* HfPtS2Se2 (Pm, monoclinic), 2D form, 1-layer slab: rev-vdW-DF2 average nearest-neighbor distance 2.480 angstrom, vertical distance between the top and bottom atoms 3.304 angstrom, unit-cell parameter a 3.647 angstrom, b 5.981 angstrom
* hafnium zirconium tungsten nitride HfZrWN3 (Imm2, orthorhombic), (010) slab, 4.5 Å slab: PBE average nearest-neighbor distance 2.168 angstrom, slab thickness between the outermost nuclei 2.847 angstrom, shortest interatomic distance d_min 2.077 angstrom
* ordered Ba0.5Sr0.5HfO3 (I-42m, tetragonal), (100) slab, 5.9 Å slab: PBE average nearest-neighbor distance 2.116 angstrom, slab thickness between the outermost nuclei 4.766 angstrom, shortest interatomic distance d_min 1.934 angstrom
* PdNi3 intermetallic (Pmmm, orthorhombic), (110) slab, 4.1 Å slab: PBEsol average nearest-neighbor distance 2.429 angstrom, slab thickness between the outermost nuclei 2.246 angstrom, shortest interatomic distance d_min 2.391 angstrom